DFT results

B1WC predicts that a neutral indium vacancy defect (v_In) (next to 4 Sb) in In2Al2AsSb3 in Pm (32-atom simulation cell) has a total spin moment m_s of the cell of 1 Bohr magnetons and a max. atomic spin moment m_s of 0.234 Bohr magnetons.

r2SCAN predicts that Ge substituting for Al in BeLa3AlS7 in P63 (1 in 4) has a total spin moment m_s of the cell of 1 Bohr magnetons and a max. atomic spin moment m_s of 0.221 Bohr magnetons.

rVV10 gives a neutral Se vacancy (next to 1 Mo and 2 V) in MoVSe4 in Pmma (24-atom cell) (remark: doubtful) a total spin moment m_s of the cell of 1.124 Bohr magnetons.

HSEsol gives selenium at the bromine position (Se_Br) in Cs2VBr6 in Fm-3m (1 in every 24 substituted) a total spin moment m_s of the cell of 3 Bohr magnetons and a max. atomic spin moment m_s of 1.084 Bohr magnetons.

PBEsol predicts that Ag substituting for Zn in RbNaZnS2 in C2/c (1 in 6) has a total spin moment m_s of the cell of 0.999 Bohr magnetons and a max. atomic spin moment m_s of 0.195 Bohr magnetons.

LDA gives S substituting for O (site 1 of 3) in Cd2Mn3O8 in C2/m (1 in 16) (remark: not the ground state) a total spin moment m_s of the cell of 18 Bohr magnetons and a max. atomic spin moment m_s of 3.005 Bohr magnetons.

PBEsol predicts that a neutral native strontium interstitial (Sr_i) in NaSrVF6 in P312 (27-atom simulation cell) has a total spin moment m_s of the cell of 8 Bohr magnetons and a max. atomic spin moment m_s of 2.088 Bohr magnetons.

LDA gives neutral interstitial hydrogen (H_i) in CrAs2 in Pnn2 (36-atom simulation cell) (remark: doubtful) a total spin moment m_s of the cell of 0.472 Bohr magnetons and a max. atomic spin moment m_s of 2.497 Bohr magnetons.

r2SCAN+rVV10 gives gallium at the niobium position (Ga_Nb) in ferroelectric LiNbO3 (1 in every 8 substituted) a total spin moment m_s of the cell of 2 Bohr magnetons and a max. atomic spin moment m_s of 0.509 Bohr magnetons.

r2SCAN predicts that Zn substituting for B (site 4 of 4) in B3Si in C2/m (1 in 48) has a total spin moment m_s of the cell of 1 Bohr magnetons and a max. atomic spin moment m_s of 0.167 Bohr magnetons.

r2SCAN predicts that a neutral Ge vacancy in AgBGeO4 in I-4 (28-atom cell) has a total spin moment m_s of the cell of 3.999 Bohr magnetons and a max. atomic spin moment m_s of 0.519 Bohr magnetons.

r2SCAN predicts that Ag substituting for Rh in VRh2Ga in I4/mmm (1 in 16) (remark: doubtful) has a total spin moment m_s of the cell of 7.246 Bohr magnetons.

r2SCAN+rVV10 predicts that silver at the copper position (Ag_Cu) (5-fold site) in alpha-Cu3V2O8 in P-1 (1 in every 6 substituted) (remark: doubtful: the run may have ended in a false, metastable or unconverged electronic or spin state) has a total spin moment m_s of the cell of 6 Bohr magnetons and a max. atomic spin moment m_s of 0.692 Bohr magnetons.

AM05 predicts that Co substituting for Cu (site 1 of 2) in YBCO-124 (Ba2YCu4O8) (25% Co) (remark: doubtful) has a total spin moment m_s of the cell of 2.075 Bohr magnetons and a max. atomic spin moment m_s of 1.629 Bohr magnetons.

r2SCAN+D4 gives a neutral Li vacancy in Fr2LiInCl6 in Fm-3m (40-atom cell) (remark: doubtful) a total spin moment m_s of the cell of 0.987 Bohr magnetons.

Hartree-Fock predicts that iridium at the silicon position (Ir_Si) in β-cristobalite SiO2 in I-42d (12.5% Ir doping) has a total spin moment m_s of the cell of 1 Bohr magnetons and a max. atomic spin moment m_s of 0.602 Bohr magnetons.